Calculated properties

r²SCAN run on KNa2POS3 in Cm, +1.5% biaxial strain in the (001) plane finished: lowest Γ-point phonon frequency excluding acoustic modes (imaginary reported as negative) = 75.03 cm⁻¹, ⟨ε_∞⟩ = 3.198, static refractive index n(0) averaged over directions = 1.788
LDA run on ordered BCl1.5I1.5 in Pm finished: lowest Γ-point phonon frequency excluding acoustic modes (imaginary reported as negative) = 23.89 cm⁻¹
GFN1-xTB (tight binding) run on GeBi4Te7 in P-3m1, -0.8% [11-20] uniaxial strain finished: lowest Γ-point phonon frequency excluding acoustic modes (imaginary reported as negative) = -153.2 cm⁻¹
r²SCAN run on dicobalt carbide in Pnnm finished: lowest Γ-point phonon frequency excluding acoustic modes (imaginary reported as negative) = 137.9 cm⁻¹
r²SCAN run on Rb4SeS5 in Cm finished: lowest Γ-point phonon frequency excluding acoustic modes (imaginary reported as negative) = 45.40 cm⁻¹, ⟨ε_∞⟩ = 3.727, static refractive index n(0) averaged over directions = 1.930
r²SCAN run on strontium orthogermanate in I4/mmm, (001) plane strained biaxially by -1% finished: lowest Γ-point phonon frequency excluding acoustic modes (imaginary reported as negative) = 134.9 cm⁻¹, ⟨ε_∞⟩ = 3.737, static refractive index n(0) averaged over directions = 1.933, optical anisotropy Δn (n_e − n_o) = 0.000
HISS run on ordered Mg0.5Hg0.5S in Pmn21, cell parameters taken from MgHgSe2 finished: lowest Γ-point phonon frequency excluding acoustic modes (imaginary reported as negative) = 29.66 cm⁻¹
HSE06 run on Y2PtGe in Amm2 finished: lowest Γ-point phonon frequency excluding acoustic modes (imaginary reported as negative) = 85.67 cm⁻¹
PBEsol run on ordered Cs0.5K0.5InO in Cm finished: lowest Γ-point phonon frequency excluding acoustic modes (imaginary reported as negative) = 54.99 cm⁻¹, ⟨ε_∞⟩ = 5.916, static refractive index n(0) averaged over directions = 2.432
PBEsol run on BiBa2KO5 in Immm finished: lowest Γ-point phonon frequency excluding acoustic modes (imaginary reported as negative) = -30.90 cm⁻¹, ⟨ε_∞⟩ = 4.337, static refractive index n(0) averaged over directions = 2.083
PET-OMat-S (machine-learned potential) run on LaMgNi2Ga2 in P-3m1, at 9 GPa finished: lowest Γ-point phonon frequency excluding acoustic modes (imaginary reported as negative) = 83.57 cm⁻¹
PBEsol run on ScBi2SbS6 in P1, +1.2% uniaxial strain along [001] finished: lowest Γ-point phonon frequency excluding acoustic modes (imaginary reported as negative) = 37.29 cm⁻¹, ⟨ε_∞⟩ = 11.23, static refractive index n(0) averaged over directions = 3.351